First-principles data

We ran r2SCAN on Mn$_{2}$Ge (P6$_{3}$/mmc) and found that its shear modulus of elasticity is 45 GPa and its Young's modulus E is 115 GPa.

When Cs2Ba4CuZn4Ge4Si25 (I-4) is calculated with r2SCAN, the ΔH$_{f}$ is -0.2 eV atom⁻¹.

We ran a learned potential, on slabs that it relaxed and DFT didn't on KLiRh$_{2}$Pb$_{5}$ (I4/mcm) (face: (0 0 1)) and found that its area-weighted surface energy of the Wulff shape (MLIP-relaxed slabs, no DFT relaxation) is 0.56 J m-2, its fractional contribution of the dominant facet family to the Wulff surface area, using MLFF-relaxed rather than DFT-relaxed slabs is 24 %, its Wulff shape flatness (MLIP-relaxed slabs, no DFT relaxation) is 1.21, its equilibrium morphology elongation (slabs optimised with an ML potential, not with DFT) is 1, its sphericity Ψ of the Wulff construction from slabs optimized with a machine-learned interatomic potential and not with DFT is 0.95 and its relative area of the {001} form in the equilibrium morphology (slabs optimised with a machine-learning force field, not by DFT) is 24 %.

When Ta$_{3}$Ni$_{4}$Si$_{4}$ (Immm) is calculated with r2SCAN, the K$_{0}$ is 228 GPa.